According to RPBE//rev-vdW-DF2, decomposition of adsorbed CH3C(C)(CH2)NH2 to adsorbed CH3C(CH2)NH2 and adsorbed atomic carbon on the Pt(111) surface (remark: not checked against measurements) has a reaction energy at infinite separation of the adsorbed species of -0.36 eV.

At the DFT-r2SCAN level, diffusion of the Si self-interstitial along the Σ11 (113)[1-10] symmetric tilt grain boundary in fluorite CoSi2 (remark: not checked against measurements; may depend on the cell's width; the defect's lowest form includes an antisite, and might come apart) shows a migration barrier in the easiest direction minus the bulk's, plus the segregation energy of -1.56 eV.

At the ωB97M-V//ωB97X-D3(BJ) level, gaseous Hf(NHtBu)(OMe)3 (name: (tert-butylamido)trimethoxohafnium) shows an E(cation, optimized) − E(cation, neutral geometry) of -0.59 eV.

According to PBEsol ΔSCF on r²SCAN+rVV10 geometries, a Cl atom (bonded to Mo; Cl-Mo 2.28 Å) of intact adsorbed MoO2Cl2 on bare InP(110) (coverage 0.68 per nm²) (remark: not checked against measurements; less sure, as electrons probably drifted into a level that the hole pulls down) has a Cl 2p3/2 BE shift (reference: Cl attached to Mo in MoO2Cl2 vapor) of -2.97 eV.

According to PBEsol ΔSCF on r²SCAN+rVV10 geometries, an F atom (bonded to Mo, and to Al of the surface; one of 3 alike) of intact adsorbed MoF6 on bare Al(111) (coverage 0.91 per nm²) (remark: its lab check passed, but had no case like this; at best metastable, as a reacted form is lower) has a F 1s BE (vs. E_F, one-point calibration to experiment) of 685.36 eV.

According to DFT-r2SCAN, a Ga atom (bonded to 4 O; 3.52 Å from the defect) at interstitial H (charge -1; as a hydroxyl; nearest metals Ga at 2.3 Å, Zn at 2.4 Å, Ga at 2.5 Å, Ga at 2.5 Å and Zn at 2.7 Å) in amorphous Ga-Zn-O with Ga:Zn = 2:1 (remark: not checked against measurements; a learned potential made the glass; metals trap two of the electrons; includes a lasting rearrangement of the glass; without the cell's charged background, about 0.2 eV higher per unit of positive charge; with the core hole its sign may differ) has a Ga 1s binding energy shift in the initial-state approximation, relative to the Ga mean in the pristine film of 0.19 eV and a ΔE_B(Ga 1s, initial state) with respect to the same site in the defect-free cell of 0.12 eV.

At the ωB97M-V/SMD//B3LYP-D4 with no outer waters level, the neutral complex [Fe(C2H4NO2)2(H2O)2] in water (octahedral, quintet, ligand bound by 2 amine N and 2 carboxyl O; ligand, in any protonation state: glycinate) shows a lowest Fe–O(carboxyl) Wiberg bond index of 0.18, a WBI_max for Fe–O(carboxyl) of 0.20, a lowest Fe–N_amine Wiberg bond index of 0.18, a highest Wiberg bond order from Fe to the ligand's amine N of 0.19 and a Fe–OH2 Wiberg bond index of 0.13.

At the BEEF-vdW on rescaled rev-vdW-DF2 geometries level, S migration (outward) at TaSi2(10-12) (Si termination) (S_sub → S_ads at 1.0 atoms nm⁻², minimum-energy sites, subsurface site taken within the first 2.15 Å) (remark: not checked against measurements; a host atom moved far off its site; metastable, as a structure with a displaced host atom lies over 1 eV lower; a lower route may have been missed) shows an energy barrier for the entire pathway, neglecting zero-point vibrational energy of 0.51 eV.

According to PBE0-D3(BJ)//ωB97X-D3(BJ), the protolytic elimination of HCl from RuCl4 + N2H4 to form Ru(NH2NH)Cl3 in the gas phase (remark: the same calculation in ωB97M-V missed its lab check on activation energies; the saddle lies below the separated products; a ground state's spin is unsure) has an activation enthalpy at 298 K relative to the separated reactants on the triplet surface of -73.9 kJ/mol.

According to r²SCAN ΔSCF on r²SCAN+rVV10 geometries, a surface Ti atom (bonded to 8 Si, and to Cl of the adsorbate; level with the adsorbate-free surface's top heavy atom; one of 2 alike) beside reacted SiMe2Cl2 (split into C2H6ClSi (on Si and Ti) and Cl (on Ti)) on bare (001) surface of C54-TiSi2 (θ = 0.64 nm⁻²) (remark: its lab check passed, but had no case like this; the thin slab distorts; the surface is metastable, as it has a lower form; other products may be lower) has an E_B(Ti 2p3/2) − E_B(substrate Ti 2p3/2) of 0.63 eV, a Ti 2p3/2 core-level shift excluding final-state screening, relative to the same line of the substrate of 1.05 eV and a screening component of the substrate-referenced titanium 2p3/2 binding-energy shift of -0.42 eV.

At the rev-vdW-DF2 level, N2H4 on (CH3)3CN-precovered Mo(110) (2.9 (CH3)3CN/nm²) (surface cell area 1.75 nm²) (remark: this method missed its lab check on clean surfaces) shows an E_ad (negative = bound) of -1.15 eV.

According to r²SCAN+rVV10, the band of the antisymmetric deformation of CH3 bonded to N (mixed with the umbrella of CH3 bonded to N; the higher in wavenumber of 2 such; 16 modes per cell) at the reacting site after the step Hf(NMe2)4 → Hf(NMe2)3* + NMe2* on Ru(0001) surface with a (2×2) overlayer of O in hcp hollows at 0.25 ML coverage (cell area 1.0 nm²) (remark: such values missed their lab check in r2SCAN+rVV10; the product may have lower forms) has an intensity-weighted band center in the harmonic approximation of 1481 cm-1 and a harmonic frequency with H replaced by D of 1067 cm-1.

According to DFT-r2SCAN, Ru migration by the vacancy mechanism in ScAl (Pm-3m) (on Al's site, paired with a vacancy of Al) (remark: this method missed its lab check; the whole cell distorts, so it may depend on the cell's size; an upper bound) has an activation energy of diffusion at a fixed vacancy concentration of 2.79 eV.

At the ωB97M-V//ωB97X-D3(BJ) level, the precursor complex in the gas-phase ligand metathesis of TiHF3 with BH3 giving TiH2F2 and BH2F (spin-zero state) (remark: not checked against measurements) shows an enthalpy minus the summed enthalpies of the isolated reactants, all at 298 K of -159.7 kJ/mol.

According to DFT-HSE06, Pt on Ti's site in tetragonal SrTiO3 (I4/mcm) (net spin 1 μB at charge +1 and 0 μB at charge 0) (remark: the carrier changes its orbital on the way; depends on the cell's size; may include a distortion of the host itself; from an extrapolated curve; such barriers missed their lab check, and real ones can be far lower) has a hole capture barrier E_b (classical, CCD, initial charge state q = 0) of 0.02 eV.

According to HSE06 on r²SCAN geometries, an O atom (bonded to 2 In and 2 Ga; to 1 In and 2 Ga without the defect; 3.36 Å from the defect) at an O vacancy holding one H (charge -1; as H on metal; the missing O was bonded to 1 In and 2 Ga; nearest metals In at 1.8 Å, Ga at 1.8 Å, Ga at 2.4 Å, Ga at 3.2 Å and Ga at 3.3 Å) in a-In–Ga–Zn–O with cation ratio In:Ga:Zn = 1:4:1 (remark: such values missed their lab check; a learned potential made the glass; metals trap two of the electrons, and in HSE06 such forms are almost never as stable as charge +1) has a nuclear quadrupole coupling constant C_Q of ¹⁷O of 2.98 MHz.

At the r²SCAN on HSE06 geometries level, Ta on Hf's site in HfZrO4 (Pc) (polar orthorhombic phase, Hf and Zr in alternate (001) planes, charge 0, spin 1/2, about C1 symmetry, nucleus: Zr with 7 O at 2.04 to 2.26 Å, 3.46 Å from the atom with the most spin) (remark: not checked against measurements) shows a C_Q(⁹¹Zr) of 18.6 MHz.

According to PBE0-D3(BJ)//ωB97X-D3(BJ), the gas-phase ligand exchange RuOF4 + SiH2I2 → RuOF3I + SiH2FI (remark: not checked against measurements) has an enthalpic barrier at 298 K from infinitely separated reactants along the singlet reaction path of 23.1 kJ/mol.

According to r²SCAN+rVV10, carbon on the tellurium site (CTe) in rhombohedral Bi3SbTe6 (R-3m) (chemically ordered alloy, 6c position with a first shell of 3 Bi at a mean radius of 3.07 Å) (remark: this charge state isn't settled) has a minimum C–Te interatomic distance in charge state +2 of 2.13 angstrom, a displacement of C from the lattice site in charge state +2 of 0.78 angstrom, a minimum C–Bi interatomic distance in charge state -1 of 2.32 angstrom, a displacement of C from the lattice site in charge state -1 of 0.99 angstrom, a minimum C–Bi interatomic distance in charge state -2 of 2.25 angstrom and a displacement of C from the lattice site in charge state -2 of 0.74 angstrom.

At the DFT-r2SCAN level, an O atom (bonded to 1 In and 3 Zn; 3.29 Å from the defect) at an O vacancy with one H 2.0 Å away (charge -1; as H on metal; the missing O was bonded to 1 In and 3 Zn; the metals nearest to the vacant site are In at 1.6 Å, Zn at 1.9 Å, Zn at 2.1 Å, Zn at 2.6 Å and Zn at 3.3 Å) in amorphous In-Zn-O with In:Zn = 1:1 (remark: not checked against measurements; a learned potential made the glass; it may ionize in a larger cell; metals trap two of the electrons, and in HSE06 such forms are almost never as stable as charge +1; without the cell's charged background, about 0.2 eV higher per unit of positive charge; with the core hole its sign may differ) shows an O 1s binding energy shift in the initial-state approximation, relative to the O mean in the pristine film of -0.04 eV and a ΔE_B(O 1s, initial state) with respect to the same site in the defect-free cell of 0.26 eV.

According to RPBE//r²SCAN+rVV10, the rearranged, fluorinated (10-10) surface of wurtzite ZnO with fluorine on it, after adsorbing 3.0 molecules of HF per square nanometer (1.34 nm² surface cell) (remark: a rebuilt layer, which a real surface needn't reach) has a vacuum-level shift ΔE_vac from the unmodified surface, with the slab-interior potential as reference of -0.53 eV.

According to LDA on r²SCAN+rVV10 geometries, a ferroelectric Pca2_1 Hf0.5Zr0.5O2(001) film sandwiched between Ag(110) electrodes under short-circuit conditions (8-cation-layer film, cation-ordered, fcc Ag electrodes strained to the film's lattice, monodomain, sharp interfaces, polarization referenced to the cubic fluorite phase) (remark: the same calculation in HSE06 missed its lab check; the electrode is strained by up to 6.8%; an electrode reconstructed) has a Φ_n (P pointing away from the interface) of 2.44 eV, an electron injection barrier at the electrode to which the polarization points of 1.92 eV, a hole Schottky barrier height with polarization pointing away from the interface of 1.58 eV and a hole SBH at the interface on the head side of the polarization vector of 2.10 eV.

According to RPBE, one adsorbed Nb atom on the bare (100) surface of TaC (remark: the same calculation in r2SCAN+rVV10 missed its lab check on metal adatoms) has an adatom adsorption energy, E_ads = E(slab+atom) − E(slab) − E(atom) of -3.926 eV.

At the rev-vdW-DF2 level, an ordered monolayer of the alkene C8H8 (C-H* + R-CH=CH2 → C-CH2CH2R*, R = phenyl) on H-terminated (111) face of diamond, one H on every top C atom (4.56 molecules/nm², 2 per cell) (remark: this kind of calculation missed its lab check) shows a coating thickness t (highest atom of the surface before coating to highest atom of the monolayer, H ignored) of 6.7 angstrom.

At the r²SCAN+rVV10 level, the etch step (*Ge)(*Si)(*SiH)GeH + H2O(g) → (*Si)(*SiH)GeH(OH) + *GeH (H2O breaking the Ge-Ge back bond) on Si0.5Ge0.5(100)-(2×1), with one H on each dimer atom (at the Ge that starts bonded to H at 1.54, Si at 2.40, Si at 2.46 and Ge at 2.44 Å, whose 2.44 Å bond breaks, 1.22 nm² cell) (remark: one random arrangement of the alloy) shows an equilibrium length of the product's new Ge-O bond of 1.81 angstrom and an equilibrium length of the product's new Ge-H bond of 1.53 angstrom.

According to DFT-r2SCAN, bromine interstitial migration in rhombohedral lanthanum aluminium oxide (R-3c) (path: the lowest for long-range travel, charge -1) (remark: an unconfirmed saddle; not checked against measurements) has a migration energy of 1.49 eV.

According to ωB97X-D3(BJ), the homogeneous gas-phase step Cu(Me-amd) + Cl ⟶ Cu(CH3NC(CH2)NCH3) + HCl, with Me-amd = N,N'-dimethylacetamidinate (Me-amd: N,N'-dimethylacetamidinate) has a ΔS_rxn at 298 K and 1 bar of 16.4 J/(mol K) and a ZPE contribution to the enthalpy of reaction of -18.3 kJ/mol.

At the DFT-HSE06 level, the gold interstitial (Au_i) in rhombohedral dibismuth tritelluride (remark: a charge may not be stable; a lower state may be missing; a further charge may be stable; this method missed its lab check) shows a minimum stable charge state of -1 e.

According to HISS, a boron-on-nitrogen antisite (BN) in zincblende boron nitride (total spin moment of 0 μB in the +2 charge state and 1 μB in the +1 charge state) (remark: a lower electronic state was found; the spin is unsure; such values missed their lab check) has an E_em^vert (e⁻ capture, initial q = +2) of 4.81 eV and a vertical photoionisation energy for hole release from charge state +2 of 1.84 eV.

At the HISS level, Se on the N site of a two-Si-coordinated N dangling bond near the interface of Si3N4 on the polar surfaces of GaN (depth 5.4 Å in a-Si3N4 from interface 1 with the Ga face (0001) of GaN) (remark: one site in one model; the defect moves or rebonds away from this site; the same calculation in HSE06 missed its lab check) shows a Fermi level position above the GaN VBM where the stable charge state changes between +2 and 0 of 1.87 eV.

According to r²SCAN+rVV10, a surface O atom (bonded to H and Sn, and to In of the adsorbate; donating an H bond to O; 0.1 Å above the adsorbate-free surface's top heavy atom) beside the adsorbed product of the step O-H* + InMe3 → O-InMe2* + CH4 on hydroxylated rutile SnO2(110) (OH_t 4.7 nm⁻², OH_br 4.7 nm⁻²) (θ = 0.78 nm⁻²) (remark: the product may have lower forms) has a bonded O–H distance of 0.97 angstrom, a bonded O–Sn distance of 2.08 angstrom, a substrate–adsorbate bond distance d(O–In) of 2.25 angstrom and a donated H-bond length (H···O) of 2.27 angstrom.

According to binary-encounter-Bethe (BEB) theory on G0W0 levels//ωB97X-D3(BJ), gaseous CH2SiH3 (name: silylmethyl radical) (remark: not checked against measurements) has a rate coefficient for ionization by electron impact (Maxwell–Boltzmann distribution, k_BT_e = 2 eV) of 1.7e-16 m³/s, a rate coefficient for ionization by electron impact (Maxwell–Boltzmann distribution, k_BT_e = 3 eV) of 1.5e-15 m³/s, a rate coefficient for ionization by electron impact (Maxwell–Boltzmann distribution, k_BT_e = 5 eV) of 1e-14 m³/s and a rate coefficient for ionization by electron impact (Maxwell–Boltzmann distribution, k_BT_e = 10 eV) of 5.5e-14 m³/s.